Si4C (space group C2/m), at 3 GPa by GFN1-xTB (tight binding) → atomic volume 17.1 Å³ per atom
CoNbO$_4$ (space group Cmmm), pressure: 10 GPa by GGA-PBEsol → a 6.246 Å, lattice constant b 6.312 Å, c 2.945 Å, ρ$_{calc}$ 6.174 g/cm^3, average nearest-neighbour interatomic distance 1.877 Å, shortest Co–X distance (X in the first shell) 1.850 Å